According to r2SCAN+rVV10 shifted to the HSE06 gap, CaAsSe3 (P1) has a calculated energy difference ΔE (absorption onset minus band gap) of 0.25 eV, an energy at which direct absorption first reaches 10 per micrometre of 2.52 eV, an α at 589 nm (direct transitions only) of 2.4 per μm and a limiting efficiency of a 0.5-micrometre-thick solar cell based on the direct absorption spectrum of 20.9 %.